DFT results

crystal; system; method; remark; minimum segregation energy over all sites, relative to a substitutional site in bulk CuAl2 (negative if bound) [eV]
S replacing Cu at the metastable configuration of the θ-CuAl2 Σ5 (310)[001] symmetric tilt GB; areal solute density 1/0.91 nm⁻²; DFT (PBEsol); "not checked against measurements; the solute relaxes over 1 Å off that site"; -1.29